DFT results

## a-Si:H with C_H = 10 at.% (simulation cell: H₁₂Si₁₀₈), reaction Si-Si + HCl → Si-Cl + H-Si of one molecule with one Si-Si bond, at one 2.29 Å bond picked as typical, with the attacked Si bonded to 1 H and 3 Si, and the leaving Si to 4 Si at angles of 103°, 113° and 123° to the bond
PBE0-D3(BJ) on r²SCAN+rVV10 geometries results
remark: not checked against measurements; a learned potential made the glass; some cells of the glass have a lower form
energy of the pre-reaction complex relative to the gas-phase molecule and the bare glass: 0.63 eV

## aqueous cleavage of the Si-O bond of Si(OH)3-OAs(OH)2 (a cluster model of arsenic-doped oxide) by water (helped by NH3), 3 further explicit waters, etchant at 1 mol/L, associative path
r²SCAN-D4/SMD//B3LYP-D4 results
remark: this method missed its lab check; the change with temperature is unreliable
decadic logarithm of the Eyring–Polanyi rate per bond in s⁻¹ at 80 °C with etchant at 1 mol dm⁻³: 4.6

## pristine Al(111), O atom (in CO; bonded to C) of the adsorbed product of the step W(CO)6 → W(CO)5* + CO*, coverage 0.91 per nm²
r²SCAN on r²SCAN+rVV10 geometries results
remark: the product may have lower forms
atoms-in-molecules (AIM) charge on O in the ground state: -1.10 e
atoms-in-molecules (AIM) charge on O with the core vacancy present and its charge counted: -0.72 e
extra electrons in the adsorbate's Bader volumes with the core hole relative to the ground state (overestimate of charge transfer): 1.14

## Si–O bond hydrolysis of Si(OH)₃-OH in water, 6 further explicit waters, in pure water, associative path
LC-ωPBE-D3(BJ)/SMD//B3LYP-D4 results
remark: this method missed its lab check
activation free energy at 25 °C (largest rise from the reactants or any earlier minimum): 75.1 kJ/mol
log10 of the per-bond transition state theory rate in s⁻¹ at 25 °C in pure H2O: -0.4